formula, symmetry, method, real part ε1 of the complex permittivity for 633 nm light, imaginary part of the dielectric function at 633 nm
Ge4LaSc2, Immm, r2SCAN, 3.2, 17